Simulation summary

| compound | system | theory | remark | O 1s binding energy shift in the initial-state approximation, relative to the O mean in the pristine film [eV] | defect-induced initial-state shift in the O 1s binding energy of the same atom [eV] |
|---|---|---|---|---|---|
| amorphous GaZnO_x (Ga/Zn = 1/5) | O atom (bonded to 4 Zn; 2.71 Å from the defect) at an O vacancy (charge 0; the missing O was bonded to 1 Ga and 3 Zn; nearest metals Ga at 1.6 Å, Zn at 1.7 Å, Zn at 2.6 Å, Zn at 2.8 Å and Ga at 3.2 Å) | DFT (r2SCAN) | not checked against measurements; a learned potential made the glass; with the core hole its sign may differ | 0.23 | 0.28 |
| amorphous InGaO_x (In/Ga = 1/2) | O atom (bonded to 1 In and 2 Ga; 3.40 Å from the defect) at an O vacancy holding two H (charge +2; as one H on metal and a hydroxyl; the missing O was bonded to 3 Ga; nearest metals Ga at 1.8 Å, Ga at 2.3 Å, Ga at 2.7 Å, Ga at 3.0 Å and Ga at 3.0 Å) | DFT (r2SCAN) | not checked against measurements; a learned potential made the glass; without the cell's charged background, about 0.2 eV higher per unit of positive charge; with the core hole its sign may differ | -0.22 | 0.20 |
| amorphous GaZnO_x (Ga/Zn = 5/1) | O atom (bonded to 1 Ga and 2 Zn; 3.21 Å from the defect) at an O vacancy holding one H (charge +1; as H on metal; the missing O was bonded to 2 Ga and 1 Zn; nearest metals Ga at 1.8 Å, Ga at 2.2 Å, Zn at 2.4 Å, Ga at 2.9 Å and Ga at 3.1 Å) | DFT (r2SCAN) | not checked against measurements; a learned potential made the glass; without the cell's charged background, about 0.2 eV higher per unit of positive charge; with the core hole its sign may differ | -0.43 | 0.18 |
| amorphous In-Ga-Zn oxide (In:Ga:Zn = 3:2:1) | O atom (bonded to 4 In; 3.15 Å from the defect) at interstitial H (charge -1; as H on metal; nearest metals Ga at 1.5 Å, In at 2.3 Å, Ga at 3.4 Å, Ga at 3.7 Å and Zn at 3.8 Å) | DFT (r2SCAN) | not checked against measurements; a learned potential made the glass; usually not the lowest form at this charge; includes a lasting rearrangement of the glass; without the cell's charged background, about 0.2 eV higher per unit of positive charge; with the core hole its sign may differ | 0.24 | -0.04 |
| amorphous InZnO_x (In/Zn = 2/1) | O atom (bonded to 3 In and 1 Zn; 2.86 Å from the defect) at an O vacancy holding one H (charge +1; as H on metal; the missing O was bonded to 3 In and 1 Zn; nearest metals In at 2.0 Å, Zn at 2.2 Å, In at 2.2 Å, In at 2.7 Å and Zn at 3.3 Å) | DFT (r2SCAN) | not checked against measurements; a learned potential made the glass; without the cell's charged background, about 0.2 eV higher per unit of positive charge; with the core hole its sign may differ | -0.47 | 0.11 |
| amorphous InGaZnO4 generated with a cooling rate of 3 K/ps | O atom (bonded to 3 In and 1 Ga; 3.97 Å from the defect) at interstitial H (charge -1; as H on metal; nearest metals In at 1.8 Å, Zn at 2.5 Å, Ga at 2.9 Å, In at 3.1 Å and Ga at 3.1 Å) | DFT (r2SCAN) | not checked against measurements; a learned potential made the glass; usually not the lowest form at this charge; includes a lasting rearrangement of the glass; without the cell's charged background, about 0.2 eV higher per unit of positive charge; with the core hole its sign may differ | -0.15 | -0.19 |
| amorphous 1:2:1 indium-gallium-zinc oxide | O atom (bonded to 3 In and 1 Ga; 3.51 Å from the defect) at an O vacancy with one H 3.5 Å away (charge -1; as H on metal; the missing O was bonded to 1 In and 2 Ga; the metals nearest to the vacant site are In at 1.5 Å, Ga at 1.7 Å, In at 2.6 Å, Ga at 2.9 Å and Ga at 3.2 Å) | DFT (r2SCAN) | not checked against measurements; a learned potential made the glass; metals trap two of the electrons, and in HSE06 such forms are almost never as stable as charge +1; without the cell's charged background, about 0.2 eV higher per unit of positive charge; with the core hole its sign may differ | -0.17 | -0.17 |
| amorphous In-Ga-Zn oxide (In:Ga:Zn = 2:3:1) | O atom (bonded to 3 In; 2.91 Å from the defect) at interstitial H (charge +1; as a hydroxyl; nearest metals Ga at 2.5 Å, In at 2.7 Å, In at 2.9 Å, Zn at 3.1 Å and Ga at 3.1 Å) | DFT (r2SCAN) | not checked against measurements; a learned potential made the glass; without the cell's charged background, about 0.2 eV higher per unit of positive charge; with the core hole its sign may differ | -0.36 | 0.09 |
| amorphous 1:3:6 indium-gallium-zinc oxide | O atom (bonded to 4 Zn; 3.57 Å from the defect) at an O vacancy (charge 0; the missing O was bonded to 1 Ga and 3 Zn; nearest metals Zn at 1.7 Å, Zn at 1.7 Å, Zn at 1.9 Å, Ga at 2.1 Å and Ga at 3.3 Å) | DFT (r2SCAN) | not checked against measurements; a learned potential made the glass; with the core hole its sign may differ | -0.17 | -0.01 |
| amorphous InZnO_x (In/Zn = 1/3) | O atom (neighbours Zn at 1.97 Å (which has 4 O), Zn at 2.00 Å (4 O), Zn at 2.03 Å (4 O), Zn at 2.15 Å (4 O); 2.53 Å from the defect) at an O vacancy (charge +2; the missing O was bonded to 4 Zn; nearest metals Zn at 2.2 Å, Zn at 2.4 Å, Zn at 2.5 Å, Zn at 2.8 Å and Zn at 3.5 Å) | DFT (r2SCAN) | not checked against measurements; a learned potential made the glass; without the cell's charged background, about 0.2 eV higher per unit of positive charge; with the core hole its sign may differ | 0.71 | 0.96 |
| amorphous 3:1:1 indium-gallium-zinc oxide | O atom (bonded to 3 In and 1 Ga; 3.63 Å from the defect) at interstitial H (charge -1; as a hydroxyl; nearest metals Ga at 2.5 Å, In at 2.6 Å, In at 2.6 Å, Ga at 2.6 Å and In at 3.1 Å) | DFT (r2SCAN) | not checked against measurements; a learned potential made the glass; metals trap two of the electrons, and in HSE06 such forms are almost never as stable as charge +1; without the cell's charged background, about 0.2 eV higher per unit of positive charge; with the core hole its sign may differ | 0.27 | 0.53 |
| amorphous GaZnO_x (Ga/Zn = 1/2) | O atom (bonded to 2 Ga and 1 Zn; 2.61 Å from the defect) at interstitial H (charge -1; as H on metal; nearest metals Zn at 1.7 Å, Ga at 1.8 Å, Ga at 2.7 Å, Zn at 2.8 Å and Zn at 3.0 Å) | DFT (r2SCAN) | not checked against measurements; a learned potential made the glass; usually not the lowest form at this charge; includes a lasting rearrangement of the glass; without the cell's charged background, about 0.2 eV higher per unit of positive charge; with the core hole its sign may differ | -0.12 | -0.22 |
| amorphous In-Zn oxide (In:Zn = 5:1) | O atom (bonded to 2 In and 1 Zn; to 2 In and 2 Zn without the defect; 2.81 Å from the defect) at interstitial H (charge -1; as a hydroxyl; nearest metals In at 2.4 Å, In at 2.7 Å, In at 2.8 Å, In at 2.8 Å and Zn at 3.2 Å) | DFT (r2SCAN) | not checked against measurements; a learned potential made the glass; it may ionize in a larger cell; metals trap two of the electrons, and in HSE06 such forms are almost never as stable as charge +1; includes a lasting rearrangement of the glass; without the cell's charged background, about 0.2 eV higher per unit of positive charge; with the core hole its sign may differ | -0.46 | -0.16 |
| amorphous 4:1:1 indium-gallium-zinc oxide | O atom (bonded to 2 In and 1 Ga; 2.86 Å from the defect) at interstitial H (charge +1; as a hydroxyl; nearest metals Zn at 2.4 Å, Zn at 2.5 Å, In at 2.6 Å, Ga at 2.6 Å and Ga at 2.8 Å) | DFT (r2SCAN) | not checked against measurements; a learned potential made the glass; without the cell's charged background, about 0.2 eV higher per unit of positive charge; with the core hole its sign may differ | -0.19 | 0.08 |
| amorphous Ga2O3 (a-Ga2O3) | O atom (bonded to 2 Ga; 2.99 Å from the defect) at an O vacancy holding one H (charge +1; as H on metal; the missing O was bonded to 3 Ga; nearest metals Ga at 1.9 Å, Ga at 2.2 Å, Ga at 2.2 Å, Ga at 3.2 Å and Ga at 3.4 Å) | DFT (r2SCAN) | not checked against measurements; a learned potential made the glass; without the cell's charged background, about 0.2 eV higher per unit of positive charge; with the core hole its sign may differ | -0.69 | -0.23 |
| amorphous InGaO_x (In/Ga = 1/1) | O atom (bonded to 3 In and 1 Ga; 3.36 Å from the defect) at an O vacancy with one H 2.1 Å away (charge -1; as H on metal; the missing O was bonded to 1 In and 2 Ga; the metals nearest to the vacant site are Ga at 1.4 Å, In at 1.7 Å, Ga at 2.5 Å, Ga at 3.4 Å and Ga at 3.4 Å) | DFT (r2SCAN) | not checked against measurements; a learned potential made the glass; the structure isn't a minimum in HSE06; metals trap two of the electrons, and in HSE06 such forms are almost never as stable as charge +1; without the cell's charged background, about 0.2 eV higher per unit of positive charge; with the core hole its sign may differ | -0.10 | -0.36 |
| amorphous 1:4:1 indium-gallium-zinc oxide | O atom (bonded to 3 Ga; 2.62 Å from the defect) at interstitial H (charge +1; as a hydroxyl; nearest metals Ga at 2.4 Å, Ga at 2.4 Å, Ga at 2.7 Å, In at 3.1 Å and Ga at 3.1 Å) | DFT (r2SCAN) | not checked against measurements; a learned potential made the glass; without the cell's charged background, about 0.2 eV higher per unit of positive charge; with the core hole its sign may differ | 0.46 | 0.17 |
| amorphous GaZnO_x (Ga/Zn = 1/1) | O atom (bonded to 2 Ga and 2 Zn; 3.21 Å from the defect) at an O vacancy (charge 0; the missing O was bonded to 1 Ga and 3 Zn; nearest metals Zn at 1.6 Å, Zn at 1.6 Å, Zn at 1.9 Å, Ga at 2.2 Å and Ga at 3.2 Å) | DFT (r2SCAN) | not checked against measurements; a learned potential made the glass; with the core hole its sign may differ | 0.24 | -0.23 |
| amorphous InGaO_x (In/Ga = 1/5) | O atom (of a hydroxyl; neighbours Ga at 1.86 Å (which has 4 O), In at 2.32 Å (4 O); H at 0.989 Å; 0.99 Å from the defect) at interstitial H (charge -1; as a hydroxyl; nearest metals Ga at 2.4 Å, In at 2.6 Å, Ga at 2.7 Å, Ga at 2.9 Å and Ga at 2.9 Å) | DFT (r2SCAN) | not checked against measurements; a learned potential made the glass; metals trap two of the electrons, and in HSE06 such forms are almost never as stable as charge +1; without the cell's charged background, about 0.2 eV higher per unit of positive charge; with the core hole its sign may differ | 0.48 | 0.59 |
| amorphous 5:1:6 indium-gallium-zinc oxide | O atom (bonded to 1 In, 1 Ga and 2 Zn; 3.51 Å from the defect) at interstitial H (charge -1; as a hydroxyl; nearest metals Zn at 2.6 Å, In at 2.7 Å, Ga at 2.8 Å, In at 2.9 Å and In at 2.9 Å) | DFT (r2SCAN) | not checked against measurements; a learned potential made the glass; it may ionize in a larger cell; metals trap two of the electrons, and in HSE06 such forms are almost never as stable as charge +1; without the cell's charged background, about 0.2 eV higher per unit of positive charge; with the core hole its sign may differ | 0.17 | 0.01 |
| amorphous InZnO_x (In/Zn = 1/1) | O atom (bonded to 1 In and 3 Zn; 2.64 Å from the defect) at an O vacancy (charge 0; the missing O was bonded to 2 In and 2 Zn; nearest metals In at 1.4 Å, Zn at 1.7 Å, In at 2.6 Å, Zn at 2.7 Å and Zn at 3.0 Å) | DFT (r2SCAN) | not checked against measurements; a learned potential made the glass; it may ionize in a larger cell; with the core hole its sign may differ | 0.29 | 0.16 |
| amorphous InZnO_x (In/Zn = 1/2) | O atom (bonded to 1 In and 2 Zn; 3.75 Å from the defect) at interstitial H (charge +1; as a hydroxyl; nearest metals In at 2.5 Å, In at 2.5 Å, In at 2.6 Å, In at 2.7 Å and In at 3.5 Å) | DFT (r2SCAN) | not checked against measurements; a learned potential made the glass; includes a lasting rearrangement of the glass; without the cell's charged background, about 0.2 eV higher per unit of positive charge; with the core hole its sign may differ | 0.10 | 0.11 |
| amorphous 1:3:2 indium-gallium-zinc oxide | O atom (bonded to 3 Ga and 1 Zn; 2.92 Å from the defect) at an O vacancy (charge 0; the missing O was bonded to 1 Ga and 3 Zn; nearest metals Zn at 1.2 Å, Ga at 1.4 Å, Zn at 3.0 Å, Zn at 3.2 Å and Ga at 3.2 Å) | DFT (r2SCAN) | not checked against measurements; a learned potential made the glass; includes a lasting rearrangement of the glass; with the core hole its sign may differ | 0.15 | -0.12 |
| amorphous GaZnO_x (Ga/Zn = 2/1) | O atom (bonded to 2 Ga and 1 Zn; 3.60 Å from the defect) at an O vacancy (charge +2; the missing O was bonded to 3 Ga; nearest metals Ga at 2.5 Å, Ga at 3.3 Å, Zn at 3.3 Å, Zn at 3.4 Å and Ga at 3.5 Å) | DFT (r2SCAN) | not checked against measurements; a learned potential made the glass; includes a lasting rearrangement of the glass; without the cell's charged background, about 0.2 eV higher per unit of positive charge; with the core hole its sign may differ | -0.49 | -0.04 |
| amorphous In-Ga oxide (In:Ga = 2:1) | O atom (bonded to 3 In; 2.86 Å from the defect) at an O vacancy holding one H (charge +1; as H on metal; the missing O was bonded to 1 In and 2 Ga; nearest metals In at 1.6 Å, Ga at 1.9 Å, Ga at 3.2 Å, In at 3.2 Å and Ga at 3.3 Å) | DFT (r2SCAN) | not checked against measurements; a learned potential made the glass; includes a lasting rearrangement of the glass; without the cell's charged background, about 0.2 eV higher per unit of positive charge; with the core hole its sign may differ | -0.48 | -0.24 |
| amorphous 4:2:3 indium-gallium-zinc oxide | O atom (bonded to 2 In, 1 Ga and 1 Zn; 3.57 Å from the defect) at an O vacancy (charge +2; the missing O was bonded to 1 In, 1 Ga and 1 Zn; nearest metals In at 2.3 Å, Zn at 2.7 Å, Zn at 2.7 Å, Ga at 3.2 Å and Ga at 3.4 Å) | DFT (r2SCAN) | not checked against measurements; a learned potential made the glass; includes a lasting rearrangement of the glass; without the cell's charged background, about 0.2 eV higher per unit of positive charge; with the core hole its sign may differ | -0.09 | -0.22 |
| amorphous 1:1:4 indium-gallium-zinc oxide | O atom (bonded to 1 In and 3 Zn; 3.66 Å from the defect) at interstitial H (charge +1; as a hydroxyl; nearest metals Zn at 2.4 Å, Zn at 2.4 Å, Zn at 2.5 Å, Zn at 2.7 Å and In at 2.7 Å) | DFT (r2SCAN) | not checked against measurements; a learned potential made the glass; without the cell's charged background, about 0.2 eV higher per unit of positive charge; with the core hole its sign may differ | 0.28 | 0.05 |
| amorphous 10:1:1 indium-gallium-zinc oxide | O atom (bonded to 2 In and 1 Ga; 3.15 Å from the defect) at interstitial H (charge -1; as a hydroxyl; nearest metals In at 2.4 Å, In at 2.7 Å, In at 2.8 Å, Ga at 2.9 Å and In at 3.4 Å) | DFT (r2SCAN) | not checked against measurements; a learned potential made the glass; the structure isn't a minimum in HSE06; it may ionize in a larger cell; metals trap two of the electrons, and in HSE06 such forms are almost never as stable as charge +1; includes a lasting rearrangement of the glass; without the cell's charged background, about 0.2 eV higher per unit of positive charge; with the core hole its sign may differ | -0.36 | -0.44 |
| amorphous 1:1:2 indium-gallium-zinc oxide | O atom (bonded to 2 In, 1 Ga and 1 Zn; 2.63 Å from the defect) at an O vacancy holding two H (charge +2; as one H on metal and a hydroxyl; the missing O was bonded to 1 In, 1 Ga and 2 Zn; nearest metals Zn at 2.0 Å, Zn at 2.0 Å, In at 2.2 Å, Ga at 2.4 Å and Zn at 3.4 Å) | DFT (r2SCAN) | not checked against measurements; a learned potential made the glass; without the cell's charged background, about 0.2 eV higher per unit of positive charge; with the core hole its sign may differ | 0.50 | 0.66 |